Relaxed structures from a DFT study of a Si dangling bond (backed by three O) near the interface of SiO2 on the polar faces of 4H-SiC

They can include metastable forms and reference structures, such as a clean host or a free molecule. Learned potentials proposed many of the starting structures, and made any amorphous part.

A reaction's end (C91H10O63SSi120), relaxed in r2SCAN:
285
Lattice="11.0972 0 0 -0.4268 11.089 0 -0.8096 0.6209 25.9901" pbc="T T T"
C 4.055 4.631 0.514
C 4.928 1.63 0.647
C 3.16 7.624 0.63
C 7.955 1.039 0.733
C 0.964 5.299 0.724
C 6.157 6.856 0.713
C 8.272 9.025 0.702
C 10.845 0.111 0.757
C 1.881 2.381 0.755
C 10.007 3.05 0.779
C 7.027 3.887 0.776
C 9.177 6.064 0.82
C 0.177 8.287 0.798
C 5.298 9.812 0.779
C 2.312 10.559 0.752
Si 3.62 2.893 1.235
Si 2.746 5.852 1.17
Si 6.591 2.172 1.346
Si 5.734 5.125 1.299
Si 4.871 8.082 1.33
Si 1.889 8.818 1.34
Si 7.028 10.318 1.266
Si 1.454 0.66 1.373
Si 0.599 3.577 1.377
Si 8.732 4.314 1.39
Si -0.23 6.584 1.432
Si 7.851 7.32 1.357
Si 9.978 9.499 1.372
Si 4.028 11.039 1.358
Si 9.628 1.363 1.489
C 2.746 5.842 3.124
C 6.59 2.15 3.233
C 3.616 2.896 3.161
C 5.725 5.109 3.197
C 7.873 7.319 3.237
C 4.874 8.071 3.215
C 1.9 8.805 3.229
C 7.03 10.31 3.188
C 4.03 11.034 3.237
C 1.464 0.667 3.254
C 9.598 1.387 3.325
C 0.615 3.608 3.257
C 8.732 4.354 3.261
C -0.225 6.571 3.286
C 9.997 9.521 3.254
Si 5.306 3.384 3.841
Si 2.336 4.124 3.818
Si 4.444 6.34 3.821
Si 1.493 7.072 3.848
Si 6.588 8.57 3.834
Si 6.167 0.427 3.857
Si 3.18 1.177 3.853
Si 0.206 1.895 3.915
Si 8.295 2.631 3.887
Si 10.442 4.843 3.888
Si 7.435 5.593 3.854
Si 9.579 7.804 3.887
Si 3.602 9.306 3.861
Si 0.615 10.026 3.876
Si 8.723 10.75 3.893
C 5.31 3.38 5.741
C 2.34 4.126 5.73
C 7.44 5.596 5.745
C 4.451 6.343 5.726
C 1.491 7.074 5.744
C 6.588 8.566 5.734
C 6.167 0.417 5.75
C 3.181 1.173 5.756
C 0.198 1.898 5.79
C 8.295 2.632 5.767
C 10.441 4.85 5.767
C 9.583 7.808 5.769
C 3.605 9.304 5.756
C 0.619 10.03 5.771
C 8.722 10.755 5.775
Si 1.479 0.67 6.401
Si 9.577 1.396 6.384
Si 6.584 2.138 6.375
Si 3.61 2.893 6.383
Si 0.638 3.629 6.379
Si 8.726 4.362 6.371
Si 5.727 5.112 6.359
Si 2.76 5.845 6.38
Si -0.218 6.579 6.37
Si 7.863 7.328 6.362
Si 4.882 8.068 6.369
Si 1.905 8.799 6.387
Si 10.009 9.533 6.397
Si 7.013 10.278 6.393
Si 4.034 11.027 6.387
C 8.731 4.361 8.248
C 5.726 5.115 8.242
C -0.213 6.585 8.247
C 7.862 7.336 8.237
C 1.478 0.674 8.29
C 9.577 1.395 8.257
C 6.581 2.13 8.258
C 3.612 2.889 8.283
C 0.643 3.632 8.257
C 2.758 5.845 8.278
C 4.885 8.068 8.264
C 1.906 8.801 8.278
C 10.011 9.539 8.282
C 7.014 10.283 8.284
C 4.033 11.024 8.284
Si 6.993 3.863 8.836
Si 9.162 6.118 8.828
Si 7.874 0.921 8.915
Si 4.882 1.656 8.936
Si 1.909 2.405 8.924
Si 10.039 3.11 8.852
Si 4.033 4.612 8.916
Si 1.052 5.35 8.911
Si 6.164 6.835 8.888
Si 3.188 7.57 8.916
Si 0.198 8.305 8.903
Si 8.296 9.05 8.904
Si 5.308 9.788 8.92
Si 2.33 10.527 8.915
Si -0.665 11.27 8.909
C 10.052 3.1 10.714
C 6.986 3.855 10.686
C 9.163 6.125 10.678
C 7.879 0.927 10.825
C 1.906 2.414 10.831
C 4.038 4.615 10.823
C 1.052 5.348 10.822
C 6.167 6.836 10.785
C 3.193 7.573 10.823
C 0.194 8.301 10.795
C 8.296 9.051 10.8
C 5.31 9.79 10.824
C 2.326 10.529 10.804
C -0.668 11.28 10.802
C 4.88 1.657 10.864
Si 8.733 4.36 11.107
Si 1.472 0.681 11.414
Si 6.607 2.17 11.446
Si 5.772 5.098 11.389
Si -0.257 6.566 11.403
Si 7.882 7.304 11.392
Si 1.897 8.805 11.425
Si 10.014 9.549 11.403
Si 7.021 10.285 11.443
Si 9.587 1.431 11.457
Si 3.6 2.906 11.499
Si 0.604 3.627 11.462
Si 2.764 5.849 11.457
Si 4.902 8.067 11.464
Si 4.021 11.004 11.477
C 8.741 4.345 12.831
C 1.477 0.684 13.273
C 5.816 5.086 13.268
C -0.283 6.54 13.307
C 7.902 7.276 13.288
C 1.881 8.803 13.303
C 10.018 9.565 13.273
C 7.021 10.286 13.334
C 9.585 1.459 13.438
C 6.622 2.184 13.373
C 0.567 3.633 13.419
C 2.784 5.866 13.363
C 4.921 8.063 13.405
C 4.019 10.988 13.396
C 3.582 2.926 13.46
Si 7.637 5.444 13.804
Si 8.355 2.885 13.887
Si 10.195 4.799 13.862
Si 4.556 6.307 13.918
Si 1.423 7.079 13.906
Si 9.598 7.821 13.855
Si 0.62 10.052 13.896
Si 8.73 10.784 13.939
Si 6.167 0.44 13.954
Si 3.165 1.154 13.966
Si 0.226 1.88 14.002
Si 5.347 3.415 13.953
Si 2.25 4.203 14.05
Si 6.665 8.531 13.97
Si 3.562 9.226 14.034
C 8.716 4.412 15.156
H 1.267 7.153 15.354
O 4.803 6.178 15.546
O 9.543 7.954 15.485
O 0.678 10.221 15.544
O 6.031 0.484 15.566
O 2.962 1.041 15.601
O 5.503 3.616 15.586
O 6.995 8.562 15.603
O 8.733 10.527 15.572
O 0.431 1.668 15.664
O 2.004 4.494 15.67
O 3.353 8.965 15.659
Si 8.491 9.015 16.142
Si 1.537 0.556 16.231
H 8.693 4.453 16.242
Si 5.204 4.92 16.497
Si 6.247 0.739 17.128
H 10.387 1.722 17.096
Si 2.423 5.154 17.101
O 2.481 6.77 17.098
Si 3.099 8.273 17.119
O 7.43 1.822 17.302
O 3.905 4.585 17.4
O 6.332 5.283 17.59
O 8.787 8.952 17.705
O 6.219 10.376 17.742
O 1.656 0.43 17.832
O 4.893 1.319 17.824
O 4.55 8.224 17.825
O 9.99 1.487 17.947
O 2.09 9.116 18.064
O 1.52 4.629 18.339
Si 8.596 2.144 18.379
O 8.757 3.761 18.518
Si 5.647 9.121 18.593
O 8.97 6.473 18.69
Si 8.414 7.98 18.937
Si 1.488 10.338 18.942
O 6.8 8.082 19.041
Si 4.565 2.211 19.145
O 3.014 2.652 19.225
Si 5.935 4.994 19.173
O 5.584 3.428 19.286
Si 8.726 5.07 19.477
Si 1.889 3.721 19.646
H 4.828 5.813 19.607
O 0.079 10.028 19.658
O 8.132 1.432 19.762
O 4.962 9.787 19.877
O 7.239 5.219 20.103
O 0.533 2.998 20.167
H 3.91 7.358 20.21
O 2.527 10.68 20.159
O 9.08 8.563 20.274
O 4.889 1.288 20.42
O 9.809 4.86 20.65
Si 4.066 10.841 20.68
Si -0.993 9.684 20.818
O 2.428 4.633 20.905
Si 8.656 1.145 21.261
Si -0.516 3.578 21.278
O 9.24 10.966 21.297
S 4.194 7.596 21.495
O 9.521 2.451 21.697
H 4.077 6.3 21.799
O 0.99 6.645 21.765
O -0.215 9.026 22.079
O 7.349 0.925 22.21
Si 1.62 5.216 22.199
O 4.531 10.659 22.222
O 0.398 4.162 22.503
Si 0.186 7.63 22.764
Si 5.625 11.517 23.071
O 9.941 6.818 23.219
O 2.49 5.466 23.543
O 5.218 1.56 23.836
O 1.152 7.898 24.044
O 8.82 4.464 24.097
O 4.129 3.701 24.235
O 9.75 2.033 24.308
O 5.048 6 24.313
O 3.948 8.215 24.33
O 6.679 8.238 24.291
O 2.368 10.116 24.326
O 8.71 10.371 24.333
O 6.164 10.648 24.309
O -0.007 11.252 24.326
O 2.62 1.588 24.365
Si 9.574 5.881 24.475
Si 3.662 5.165 24.628
Si 4.077 2.201 24.753
Si 5.324 7.513 24.842
Si 2.433 8.565 24.771
Si 7.317 9.665 24.839
Si 1.492 11.324 24.899
Si 9.625 11.63 24.882
Si 8.788 3.124 25.041
O 7.435 2.143 25.324
O -0.107 5.664 25.284
O 8.532 6.76 25.362
H 0.992 3.014 25.649
H 6.248 4.497 25.671
H -0.651 8.862 25.693
H 4.456 10.443 25.676

A reaction's end (C91H10O63SSi120), relaxed in r2SCAN:
285
Lattice="11.0972 0 0 -0.4268 11.089 0 -0.8096 0.6209 25.9901" pbc="T T T"
C 4.056 4.629 0.502
C 4.928 1.628 0.644
C 3.167 7.623 0.62
C 7.956 1.039 0.729
C 0.968 5.299 0.722
C 6.153 6.86 0.693
C 8.272 9.024 0.695
C 10.845 0.109 0.755
C 1.881 2.379 0.753
C 10.008 3.048 0.777
C 7.028 3.887 0.77
C 9.18 6.065 0.809
C 0.179 8.286 0.796
C 5.299 9.813 0.777
C 2.312 10.558 0.751
Si 3.621 2.894 1.23
Si 2.75 5.85 1.164
Si 6.591 2.172 1.342
Si 5.734 5.126 1.287
Si 7.849 7.318 1.346
Si 4.873 8.082 1.326
Si 1.892 8.816 1.336
Si 7.029 10.318 1.262
Si 1.454 0.659 1.372
Si 0.601 3.576 1.376
Si 8.733 4.315 1.382
Si -0.229 6.583 1.429
Si 9.979 9.497 1.369
Si 4.029 11.039 1.357
Si 9.628 1.363 1.486
C 2.748 5.842 3.12
C 6.591 2.15 3.23
C 3.616 2.896 3.158
C 5.725 5.11 3.189
C 7.872 7.318 3.229
C 4.875 8.071 3.211
C 1.902 8.804 3.225
C 7.031 10.311 3.185
C 4.031 11.034 3.236
C 1.465 0.667 3.253
C 9.598 1.387 3.323
C 0.615 3.608 3.256
C 8.732 4.355 3.256
C -0.224 6.571 3.283
C 9.997 9.52 3.252
Si 5.306 3.386 3.837
Si 2.337 4.125 3.816
Si 7.435 5.593 3.849
Si 4.446 6.34 3.818
Si 1.494 7.071 3.846
Si 6.588 8.57 3.831
Si 6.168 0.428 3.855
Si 3.181 1.177 3.852
Si 0.207 1.895 3.914
Si 8.295 2.632 3.884
Si 10.442 4.843 3.886
Si 9.579 7.803 3.883
Si 3.603 9.305 3.86
Si 0.616 10.025 3.874
Si 8.723 10.75 3.892
C 6.168 0.419 5.75
C 5.31 3.382 5.74
C 2.341 4.126 5.73
C 7.44 5.597 5.742
C 4.452 6.344 5.725
C 1.491 7.074 5.743
C 6.588 8.567 5.732
C 3.182 1.174 5.756
C 0.198 1.898 5.79
C 8.294 2.633 5.766
C 10.44 4.85 5.766
C 9.582 7.808 5.766
C 3.605 9.305 5.756
C 0.619 10.031 5.77
C 8.722 10.756 5.774
Si 1.479 0.67 6.4
Si 9.576 1.397 6.384
Si 6.583 2.14 6.376
Si 3.611 2.895 6.384
Si 0.638 3.63 6.378
Si 8.725 4.363 6.371
Si 5.727 5.113 6.359
Si 2.761 5.845 6.38
Si -0.218 6.58 6.369
Si 7.862 7.329 6.361
Si 4.883 8.068 6.369
Si 1.906 8.799 6.387
Si 10.008 9.534 6.396
Si 7.013 10.28 6.393
Si 4.035 11.028 6.388
C 8.729 4.363 8.249
C 5.725 5.117 8.244
C -0.214 6.586 8.246
C 7.861 7.337 8.238
C 1.478 0.676 8.29
C 9.575 1.397 8.257
C 6.58 2.133 8.26
C 3.612 2.891 8.285
C 0.643 3.633 8.258
C 2.759 5.846 8.28
C 4.886 8.069 8.266
C 1.906 8.802 8.278
C 10.01 9.541 8.281
C 7.013 10.285 8.286
C 4.034 11.026 8.286
Si 6.991 3.864 8.841
Si 9.161 6.12 8.829
Si 7.872 0.924 8.918
Si 4.881 1.658 8.941
Si 1.909 2.407 8.926
Si 10.038 3.113 8.852
Si 4.033 4.614 8.921
Si 1.052 5.352 8.912
Si 6.163 6.836 8.892
Si 3.188 7.571 8.918
Si 0.196 8.306 8.901
Si 8.295 9.052 8.905
Si 5.308 9.789 8.923
Si 2.33 10.528 8.916
Si -0.665 11.272 8.908
C 10.05 3.104 10.714
C 6.983 3.857 10.694
C 9.161 6.127 10.679
C 7.876 0.931 10.83
C 1.908 2.417 10.834
C 4.038 4.617 10.831
C 1.052 5.35 10.823
C 6.165 6.837 10.791
C 3.193 7.575 10.826
C 0.192 8.302 10.792
C 8.294 9.053 10.801
C 5.309 9.791 10.829
C 2.326 10.531 10.805
C -0.668 11.283 10.801
C 4.879 1.659 10.872
Si 8.731 4.363 11.111
Si 1.472 0.683 11.414
Si 5.77 5.101 11.402
Si -0.257 6.569 11.402
Si 7.881 7.307 11.396
Si 1.895 8.806 11.422
Si 10.013 9.551 11.399
Si 7.019 10.287 11.447
Si 9.586 1.435 11.457
Si 6.604 2.174 11.459
Si 3.601 2.91 11.509
Si 0.603 3.629 11.461
Si 2.764 5.851 11.463
Si 4.902 8.067 11.473
Si 4.02 11.005 11.482
C 8.738 4.349 12.835
C 1.477 0.686 13.272
C 5.815 5.091 13.288
C -0.283 6.542 13.305
C 7.901 7.281 13.294
C 1.876 8.804 13.296
C 10.016 9.569 13.268
C 7.02 10.29 13.338
C 9.585 1.463 13.436
C 6.618 2.189 13.395
C 0.564 3.634 13.416
C 2.783 5.868 13.372
C 4.921 8.063 13.42
C 4.018 10.988 13.403
C 3.584 2.931 13.479
Si 7.637 5.449 13.812
Si 8.356 2.889 13.893
Si 10.195 4.803 13.862
Si 4.553 6.308 13.943
Si 1.421 7.082 13.908
Si 9.599 7.824 13.851
Si 0.617 10.053 13.892
Si 8.73 10.789 13.934
Si 6.165 0.44 13.969
Si 3.164 1.155 13.971
Si 0.226 1.882 14
Si 5.35 3.426 13.989
Si 6.667 8.538 13.981
Si 3.553 9.224 14.035
Si 2.242 4.205 14.055
C 8.721 4.418 15.16
H 1.264 7.157 15.356
O 9.553 7.959 15.481
O 0.669 10.219 15.539
O 6.033 0.462 15.583
O 2.961 1.032 15.604
O 5.518 3.648 15.626
O 4.779 6.173 15.578
O 7.01 8.578 15.614
O 3.304 8.943 15.647
O 8.745 10.54 15.568
O 0.433 1.668 15.663
O 1.969 4.494 15.672
Si 8.512 9.028 16.139
Si 1.534 0.55 16.228
H 8.704 4.457 16.246
Si 5.166 4.929 16.559
Si 6.229 0.765 17.143
H 10.388 1.705 17.075
Si 2.374 5.129 17.115
O 2.454 6.748 17.135
Si 3.086 8.254 17.113
O 7.438 1.825 17.295
O 3.851 4.556 17.424
O 6.218 5.333 17.718
O 4.564 8.236 17.749
O 8.834 8.98 17.698
O 4.889 1.434 17.782
O 6.144 10.425 17.83
O 1.229 11.507 17.828
O 9.998 1.478 17.932
O 2.089 9.101 18.07
O 1.473 4.571 18.345
Si 8.61 2.146 18.363
O 8.775 3.768 18.476
Si 5.618 9.096 18.605
O 8.978 6.482 18.666
Si 8.439 7.998 18.915
Si 1.485 10.328 18.94
O 6.834 8.109 18.99
Si 4.538 2.22 19.16
O 2.966 2.581 19.258
Si 5.905 5.046 19.324
O 5.459 3.504 19.402
Si 8.758 5.069 19.442
Si 1.828 3.645 19.651
H 3.574 6.195 19.722
O 0.073 10.027 19.652
O 8.142 1.456 19.755
O 4.906 9.632 19.937
O 7.299 5.183 20.128
O 0.481 2.921 20.19
O 2.518 10.662 20.162
O 4.938 1.207 20.346
O 9.082 8.565 20.271
S 4.704 6.383 20.413
O 9.85 4.861 20.607
Si 4.067 10.781 20.668
Si -0.996 9.692 20.815
O 2.348 4.56 20.904
Si 8.641 1.151 21.259
Si -0.541 3.569 21.291
O 9.244 10.981 21.29
O 9.466 2.474 21.724
O 1.044 6.663 21.761
O -0.213 9.025 22.07
O 7.33 0.89 22.189
Si 1.607 5.2 22.199
O 4.511 10.636 22.22
H 6.764 3.979 22.327
O 0.359 4.178 22.516
H 6.17 3.679 22.655
Si 0.199 7.63 22.752
Si 5.609 11.498 23.063
O 9.962 6.802 23.2
O 2.496 5.461 23.526
O 5.201 1.542 23.828
O 1.15 7.908 24.039
O 8.833 4.466 24.099
O 4.129 3.692 24.231
O 9.755 2.031 24.31
O 5.059 5.991 24.307
O 3.936 8.193 24.263
O 6.676 8.237 24.274
O 2.378 10.118 24.328
O 8.704 10.372 24.327
O 6.155 10.642 24.307
O -0.008 11.239 24.326
O 2.61 1.589 24.366
Si 9.589 5.881 24.47
Si 3.67 5.163 24.607
Si 4.07 2.195 24.751
Si 5.314 7.511 24.814
Si 2.441 8.563 24.761
Si 7.314 9.662 24.832
Si 1.491 11.321 24.899
Si 9.625 11.625 24.881
Si 8.79 3.123 25.038
O 7.435 2.143 25.319
O -0.094 5.667 25.282
O 8.55 6.77 25.351
H 0.991 3.012 25.648
H 6.25 4.495 25.665
H -0.65 8.86 25.69
H 4.456 10.445 25.674

A reaction's end (C91H10O63SSi120), relaxed in r2SCAN:
285
Lattice="11.0972 0 0 -0.4268 11.089 0 -0.8096 0.6209 25.9901" pbc="T T T"
C 4.059 4.627 0.511
C 4.931 1.627 0.646
C 3.164 7.621 0.624
C 7.956 1.036 0.734
C 0.965 5.296 0.724
C 6.159 6.855 0.709
C 8.274 9.02 0.702
C 10.847 0.108 0.757
C 1.883 2.378 0.754
C 10.008 3.046 0.779
C 7.03 3.885 0.776
C 9.177 6.061 0.822
C 0.18 8.284 0.797
C 5.3 9.81 0.778
C 2.314 10.557 0.751
Si 3.623 2.891 1.233
Si 2.749 5.847 1.165
Si 6.592 2.169 1.347
Si 5.736 5.122 1.297
Si 4.873 8.08 1.329
Si 1.892 8.815 1.337
Si 7.03 10.315 1.265
Si 1.456 0.657 1.373
Si 0.601 3.574 1.377
Si 8.733 4.311 1.391
Si -0.229 6.581 1.433
Si 7.852 7.316 1.359
Si 9.981 9.495 1.372
Si 4.03 11.037 1.357
Si 9.629 1.36 1.489
C 2.748 5.839 3.121
C 6.592 2.147 3.234
C 3.618 2.893 3.16
C 5.727 5.107 3.196
C 7.874 7.316 3.238
C 4.875 8.068 3.214
C 1.903 8.802 3.227
C 7.032 10.307 3.187
C 4.032 11.031 3.237
C 1.466 0.665 3.254
C 9.6 1.384 3.325
C 0.616 3.605 3.257
C 8.733 4.351 3.263
C -0.223 6.569 3.286
C 9.999 9.518 3.254
Si 5.308 3.382 3.841
Si 2.338 4.122 3.817
Si 4.446 6.337 3.82
Si 1.495 7.069 3.847
Si 6.589 8.568 3.835
Si 6.169 0.425 3.857
Si 3.183 1.174 3.852
Si 0.208 1.892 3.915
Si 8.297 2.628 3.888
Si 10.444 4.84 3.888
Si 7.437 5.59 3.854
Si 9.581 7.802 3.887
Si 3.604 9.303 3.861
Si 0.617 10.023 3.876
Si 8.724 10.747 3.893
C 5.312 3.378 5.742
C 2.343 4.123 5.73
C 7.442 5.593 5.745
C 4.453 6.341 5.725
C 1.493 7.072 5.744
C 6.589 8.564 5.734
C 6.169 0.415 5.75
C 3.183 1.171 5.756
C 0.201 1.895 5.79
C 8.297 2.629 5.768
C 10.443 4.848 5.767
C 9.585 7.806 5.769
C 3.607 9.302 5.756
C 0.621 10.028 5.771
C 8.724 10.753 5.775
Si 1.481 0.667 6.401
Si 9.579 1.394 6.384
Si 6.586 2.136 6.376
Si 3.612 2.891 6.383
Si 0.64 3.627 6.379
Si 8.728 4.359 6.371
Si 5.729 5.109 6.359
Si 2.762 5.842 6.38
Si -0.216 6.577 6.37
Si 7.865 7.326 6.362
Si 4.884 8.065 6.369
Si 1.907 8.797 6.387
Si 10.011 9.531 6.398
Si 7.015 10.276 6.393
Si 4.037 11.024 6.387
C 8.733 4.359 8.248
C 5.728 5.113 8.243
C -0.21 6.583 8.247
C 7.864 7.334 8.238
C 1.48 0.672 8.29
C 9.579 1.393 8.257
C 6.583 2.128 8.259
C 3.614 2.887 8.283
C 0.646 3.629 8.258
C 2.761 5.843 8.279
C 4.888 8.065 8.265
C 1.908 8.798 8.278
C 10.013 9.537 8.282
C 7.016 10.281 8.285
C 4.036 11.022 8.284
Si 6.995 3.861 8.837
Si 9.165 6.116 8.829
Si 7.876 0.919 8.915
Si 4.884 1.654 8.937
Si 1.911 2.403 8.925
Si 10.041 3.108 8.852
Si 4.035 4.61 8.917
Si 1.055 5.348 8.912
Si 6.166 6.833 8.889
Si 3.19 7.568 8.917
Si 0.2 8.303 8.903
Si 8.298 9.048 8.905
Si 5.311 9.786 8.921
Si 2.333 10.524 8.915
Si -0.662 11.268 8.91
C 10.054 3.099 10.715
C 6.989 3.854 10.688
C 9.166 6.123 10.678
C 7.881 0.926 10.826
C 1.91 2.413 10.832
C 4.041 4.613 10.825
C 1.055 5.346 10.823
C 6.169 6.833 10.786
C 3.195 7.571 10.824
C 0.197 8.299 10.795
C 8.298 9.049 10.801
C 5.312 9.788 10.826
C 2.328 10.527 10.804
C -0.665 11.278 10.802
C 4.883 1.655 10.865
Si 8.736 4.359 11.108
Si 1.475 0.679 11.415
Si 6.609 2.17 11.448
Si 5.775 5.096 11.392
Si -0.254 6.565 11.404
Si 7.885 7.303 11.393
Si 1.9 8.803 11.425
Si 10.017 9.547 11.403
Si 7.022 10.284 11.445
Si 9.59 1.429 11.457
Si 3.603 2.904 11.501
Si 0.607 3.625 11.462
Si 2.768 5.847 11.459
Si 4.905 8.064 11.465
Si 4.023 11.002 11.477
C 8.744 4.344 12.833
C 1.48 0.682 13.273
C 5.819 5.084 13.273
C -0.279 6.538 13.308
C 7.906 7.275 13.289
C 1.884 8.801 13.303
C 10.02 9.564 13.273
C 7.022 10.286 13.338
C 9.587 1.457 13.438
C 6.624 2.185 13.374
C 0.57 3.631 13.419
C 2.788 5.864 13.367
C 4.924 8.06 13.408
C 4.021 10.986 13.397
C 3.586 2.925 13.464
Si 7.64 5.443 13.806
Si 8.358 2.884 13.888
Si 10.199 4.798 13.863
Si 4.56 6.304 13.926
Si 1.426 7.077 13.908
Si 9.601 7.82 13.855
Si 0.622 10.05 13.895
Si 8.732 10.783 13.939
Si 6.167 0.442 13.957
Si 3.168 1.152 13.968
Si 0.229 1.879 14.001
Si 5.351 3.414 13.96
Si 6.668 8.529 13.97
Si 3.565 9.224 14.034
Si 2.253 4.2 14.052
C 8.72 4.411 15.158
H 1.27 7.151 15.357
O 9.547 7.953 15.485
O 0.68 10.219 15.542
O 6.017 0.507 15.566
O 2.965 1.038 15.602
O 5.509 3.618 15.594
O 4.808 6.174 15.555
O 6.999 8.556 15.602
O 8.735 10.525 15.573
O 0.433 1.666 15.664
O 2.007 4.491 15.671
O 3.357 8.958 15.658
Si 8.494 9.012 16.141
Si 1.538 0.554 16.23
H 8.698 4.451 16.244
Si 5.203 4.916 16.512
Si 6.254 0.745 17.129
H 10.39 1.721 17.095
Si 2.422 5.145 17.105
O 2.489 6.762 17.104
Si 3.097 8.27 17.117
O 7.439 1.826 17.298
O 3.903 4.578 17.411
O 6.315 5.281 17.622
O 8.791 8.946 17.704
O 6.24 10.369 17.704
O 4.542 8.243 17.838
O 1.227 11.513 17.83
O 4.915 1.319 17.857
O 9.996 1.487 17.947
O 2.07 9.102 18.05
O 1.515 4.618 18.338
Si 8.601 2.141 18.381
O 8.752 3.758 18.527
Si 5.664 9.132 18.577
O 8.97 6.465 18.693
Si 8.419 7.974 18.934
Si 1.493 10.331 18.936
O 6.802 8.075 19.037
Si 4.559 2.203 19.18
O 3.001 2.627 19.221
Si 5.918 5.008 19.21
O 5.545 3.448 19.338
Si 8.724 5.065 19.486
Si 1.881 3.7 19.643
H 4.848 5.872 19.672
O 0.089 10.025 19.665
O 8.134 1.421 19.759
O 5.047 9.824 19.875
O 7.241 5.222 20.12
O 2.554 10.663 20.129
O 0.519 2.984 20.159
H 3.458 7.348 20.169
O 9.081 8.561 20.272
O 4.873 1.278 20.457
O 9.808 4.856 20.656
Si 4.082 10.81 20.688
Si -0.988 9.679 20.818
O 2.422 4.608 20.899
Si 8.658 1.139 21.26
Si -0.516 3.57 21.279
H 4.938 7.811 21.339
O 9.244 10.959 21.299
S 3.614 7.642 21.468
O 9.516 2.446 21.697
O 0.972 6.618 21.766
O -0.213 9.011 22.076
O 7.355 0.917 22.212
Si 1.633 5.195 22.199
O 4.556 10.622 22.229
O 0.403 4.145 22.501
Si 0.18 7.615 22.766
Si 5.631 11.509 23.073
O 9.931 6.816 23.223
O 2.466 5.435 23.567
O 5.211 1.546 23.829
O 1.16 7.889 24.034
O 8.815 4.46 24.097
O 4.153 3.699 24.238
O 9.745 2.028 24.308
O 5.047 6.005 24.307
O 3.954 8.225 24.311
O 6.675 8.241 24.277
O 2.365 10.115 24.322
O 8.716 10.362 24.334
O 6.174 10.655 24.321
O -0.005 11.254 24.324
O 2.621 1.592 24.367
Si 9.567 5.877 24.479
Si 3.668 5.161 24.619
Si 4.081 2.199 24.751
Si 5.322 7.513 24.838
Si 2.436 8.565 24.766
Si 7.322 9.661 24.84
Si 1.493 11.327 24.898
Si 9.626 11.626 24.882
Si 8.785 3.12 25.042
O 7.43 2.143 25.325
O -0.113 5.665 25.285
O 8.522 6.756 25.363
H 0.994 3.012 25.649
H 6.25 4.494 25.672
H -0.651 8.858 25.692
H 4.457 10.441 25.676
